Compound  Space group  Case  Theory  Formation enthalpy [eV]
HfCu4Zn  F-43m  neutral Hf-on-Cu antisite, 24-atom cell, from the pure elements  PET-OMat-S (machine-learned potential)  1.67